DFT results

| crystal | space group | case | functional | remark | result | observed |
|---|---|---|---|---|---|---|
| trigonal PtNiCu3 | No. 156 | - | EAM (force field) | without LO-TO splitting | highest-frequency Γ mode without LO–TO splitting 294 cm⁻¹ | - |
| orthorhombic ZrTi2VSi4 | No. 25 | - | DFT (PBEsol) | - | ΔHf -0.53 eV/atom | - |
| cubic elemental lithium | No. 229 | - | DFT (PBEsol) | - | electronic DOS in a window of about ±0.2 eV centered on the Fermi energy 0.480 states/eV per atom; mean Fermi velocity ⟨vF⟩ 8.384 10⁵ m/s; Hill shear modulus 4.32 GPa; VRH Young's modulus 11.72 GPa; elastic constant C11 14.68 GPa; elastic constant C12 13.17 GPa | shear modulus 4.3 GPa (bcc), Young's modulus 11 GPa (bcc, 298 K), C11 13.5 GPa (cubic, single crystal, 298 K, adiabatic), C12 11.44 GPa (bcc, single crystal, 298 K) |
| RuCoIrPtSi8 | Pmm2 | +2.4% biaxial strain in the (001) plane | DFT (PBE) | - | electronic DOS in a window of about ±0.4 eV centered on the Fermi energy 0.334 states/eV per atom | - |